non-crystalline Ga11Ge31Te10Se48 was studied in r2SCAN+rVV10 (remark: a learned potential made the glass), where its volumetric mass density equals 4.751 g/cm3, its modulus of elasticity equals 25.729 GPa, its average CN equals 2.920, its mean bond distance equals 2.483 angstrom and its energy of formation ΔEf equals -0.247 eV/atom.
Within r2SCAN+rVV10, amorphous Zn56Hf24Zr11In9 oxide (remark: a learned potential made the glass) is found to have a density d of 6.72 g/cm3.
Within r2SCAN+rVV10, non-crystalline Ag24Se76 (remark: a learned potential made the glass) is found to have a density d of 5.66 g/cm3.
Within r2SCAN+rVV10, non-crystalline 58ZrO2·33BaO·9SiO2 (remark: a learned potential made the glass) is found to have a volumetric mass density of 5.126 g/cm3, a modulus of elasticity of 83.036 GPa, a ⟨CN_cation⟩ of 6.326, a mean bond distance of 2.345 angstrom and an energy of formation ΔEf of -3.493 eV/atom.